Calculated properties

We ran DFT-r2SCAN on W3MoGe4Si4 in #99 and found that its cell parameter a is 3.267 Å and its lattice parameter c is 15.99 Å. We ran DFT-r2SCAN on a neutral Cu antisite on the Ge site (Cu(Ge)) in gold copper germanide Au8CuGe2 in #12 (33 atoms per supercell) and found that its density of states within about 0.4 eV of the Fermi energy is 0.280 states/eV per atom. When intermetallic CaAuInGa in #36 is calculated with r2SCAN-L (remark: doubtful: it includes the strain energy of another functional's geometry), the formation energy is -0.54 eV atom⁻¹. We ran DFT-r2SCAN on blue gold (AuIn2) and found that its cell parameter a is 6.566 Å, its crystal density is 10.01 g/cm^3, its mean nearest-neighbour distance is 2.843 Å and its separation of the closest pair of atoms is 2.843 Å. As measured, it has a = 6.51 Å (CaF2 type) and a density of 10.3 g/cm³. We ran DFT-r2SCAN on Ca6Mg3Cu10Au2Ga9 in #5 (middle impurity pair) and found that its shortest Au···Au pair distance d_min is 4.227 Å. When a (10-10)-cut slab of intermetallic Cu5Al (~8 Å thick ({11-20} of the parent hexagonal lattice), outermost Cu replaced by Ag) is calculated with DFT-HSE06, the density of states within about 0.2 eV of the Fermi energy is 0.258 states/eV per atom. We ran DFT-HSE06 on the (110) surface plane of cesium indium bromide CsInBr3 in #225 (16.1 Å thick film) and found that its computed energy band gap is 1.86 eV. We ran N12-SX on an atomically thin sheet of MgSb2F8 in #12 (2-layer slab) and found that its computed energy band gap is 6.40 eV. We ran DFT-r2SCAN on the cesium rubidium copper antimonide Cs4RbCuSb2 in #166 and found that its reciprocal of the direction-averaged inverse hole effective mass is 1.038 mₑ and its enthalpy of mixing ΔH_mix from the R-3m end members Cs5CuSb2 and Rb5CuSb2 is 17.81 meV atom⁻¹. We ran DFT-r2SCAN on the (11-20) surface plane of Ti4GeC2Bi in #187 (7.9 Å thick film) and found that its mean nearest-neighbour distance is 2.242 Å, its slab thickness d between the centres of the outermost atoms is 7.893 Å and its separation of the closest pair of atoms is 2.006 Å. When As incorporated on the O sublattice (As(O)) (site 1 of 5) in barium titanium tin oxide Ba2TiSnO6 in #25 (1 of 24 replaced) is calculated with r2SCAN+rVV10, the substitutional energy is 8.35 eV. We ran DFT-HSE06 on Cd incorporated on the Ga sublattice (Cd(Ga)) in intermetallic Ca2AuGa in #225 (1 of 8 replaced) and found that its substitutional energy is 0.14 eV.